Computed values

DFT (PBEsol) run on Co5 Ni3 Pd4 in No. 8, neutral Co vacancy (next to 4 Co, 3 Ni and 4 Pd), 36-atom supercell finished: electronic density of states near the Fermi level (within about 0.4 eV) = 1.162 states/eV per atom, spin polarisation in the vicinity of the Fermi level = -67.50 %, cell spin magnetic moment = 35.57 μ_B, largest atomic spin magnetic moment = 1.950 μ_B
DFT (r2SCAN) run on Al1 Cr4 Nb5 in No. 123 finished: electronic density of states near the Fermi level (within about 0.2 eV) = 0.687 states/eV per atom
hybrid DFT (HSE06) run on Ca5 O6 Zn1 in No. 12, Bi atom occupying a Zn lattice site, 1-in-4 replacement finished: theoretical max. energy gap near E_F = 3.868 eV, theoretical gap between the highest occupied and lowest unoccupied levels = 0.000 eV
MACE-MPA-0 (machine-learned potential) run on SrNbO3 in R-3c, (11-20) surface, 8.5 Å film finished: surface formation energy = 1.0 J/m2